Task: estimate the PBEsol+DMFT result for cubic AlOsRuZr (F-43m).
Answer: largest lasting magnetic moment of any d shell in the paramagnetic regime 0.104 Bohr magnetons, largest instantaneous d-shell magnetic moment 1.452 Bohr magnetons and quasiparticle mass enhancement factor m*/m_b 1.064

Task: estimate the PBEsol+DMFT result for cubic PdV3N (Pm-3m).
Answer: largest lasting magnetic moment of any d shell in the paramagnetic regime 0.420 Bohr magnetons, largest instantaneous d-shell magnetic moment 1.919 Bohr magnetons and quasiparticle mass enhancement factor m*/m_b 1.565

Task: estimate the PBEsol+DMFT result for Ti3Ag3Au (Cmcm) (Cmcm order with 56% unlike pairs).
Answer: largest lasting magnetic moment of any d shell in the paramagnetic regime 0.479 Bohr magnetons, largest instantaneous d-shell magnetic moment 1.718 Bohr magnetons and quasiparticle mass enhancement factor m*/m_b 1.371

Q: What does PBEsol+DMFT give for CrTi2HfN4 (R3m) (at 4 GPa)?
A: The largest lasting magnetic moment of any d shell in the paramagnetic regime is 1.805 Bohr magnetons and the largest instantaneous d-shell magnetic moment is 2.373 Bohr magnetons.

Q: What does PBEsol+DMFT give for rhombohedral Ni6Mn (R-3m)?
A: The largest lasting magnetic moment of any d shell in the paramagnetic regime is 2.948 Bohr magnetons and the largest instantaneous d-shell magnetic moment is 3.270 Bohr magnetons.

Q: What does PBEsol+DMFT give for trigonal WNb6TaC4 (P3m1) (biaxially strained by +0.5% in the (0001) plane)?
A: The largest lasting magnetic moment of any d shell in the paramagnetic regime is 0.084 Bohr magnetons, the largest instantaneous d-shell magnetic moment is 1.687 Bohr magnetons and the quasiparticle mass enhancement factor m*/m_b is 1.064.

Task: estimate the PBEsol+DMFT result for tetragonal In2CoS4 (I-4).
Answer: largest lasting magnetic moment of any d shell in the paramagnetic regime 2.705 Bohr magnetons and largest instantaneous d-shell magnetic moment 2.772 Bohr magnetons

Q: What does PBEsol+DMFT give for RuNiCu5Al (Pmm2) (at 8 GPa)?
A: The largest lasting magnetic moment of any d shell in the paramagnetic regime is 0.279 Bohr magnetons, the largest instantaneous d-shell magnetic moment is 1.450 Bohr magnetons and the quasiparticle mass enhancement factor m*/m_b is 1.332.

Task: estimate the PBEsol+DMFT result for orthorhombic WVB2 (Amm2).
Answer: largest lasting magnetic moment of any d shell in the paramagnetic regime 0.108 Bohr magnetons, largest instantaneous d-shell magnetic moment 1.751 Bohr magnetons and quasiparticle mass enhancement factor m*/m_b 1.122

Task: estimate the PBEsol+DMFT result for trigonal MoHfS3Te (P3m1).
Answer: largest lasting magnetic moment of any d shell in the paramagnetic regime 0.462 Bohr magnetons, largest instantaneous d-shell magnetic moment 1.923 Bohr magnetons and quasiparticle mass enhancement factor m*/m_b 1.147

Task: estimate the PBEsol+DMFT result for tetragonal In3WMn4 (P4/mmm).
Answer: largest lasting magnetic moment of any d shell in the paramagnetic regime 3.168 Bohr magnetons and largest instantaneous d-shell magnetic moment 3.385 Bohr magnetons

Q: What does PBEsol+DMFT give for L21 Ru2MnSb?
A: The largest lasting magnetic moment of any d shell in the paramagnetic regime is 3.670 Bohr magnetons and the largest instantaneous d-shell magnetic moment is 3.808 Bohr magnetons.

Task: estimate the PBEsol+DMFT result for orthorhombic CrFCl2 (Immm) (biaxially strained by -1% in the (001) plane).
Answer: largest lasting magnetic moment of any d shell in the paramagnetic regime 3.001 Bohr magnetons and largest instantaneous d-shell magnetic moment 3.141 Bohr magnetons

Q: What does PBEsol+DMFT give for triclinic MnGe2O5 (P-1) (remark: not the ground state)?
A: The largest lasting magnetic moment of any d shell in the paramagnetic regime is 4.867 Bohr magnetons and the largest instantaneous d-shell magnetic moment is 4.881 Bohr magnetons.

Q: What does PBEsol+DMFT give for tetragonal Ni2CoAlC (P4/mmm)?
A: The largest lasting magnetic moment of any d shell in the paramagnetic regime is 0.376 Bohr magnetons, the largest instantaneous d-shell magnetic moment is 1.445 Bohr magnetons and the quasiparticle mass enhancement factor m*/m_b is 1.477.

Q: What does PBEsol+DMFT give for murdochite-type PbCu6O8 (at p = 6 GPa)?
A: The largest lasting magnetic moment of any d shell in the paramagnetic regime is 0.796 Bohr magnetons and the largest instantaneous d-shell magnetic moment is 0.923 Bohr magnetons.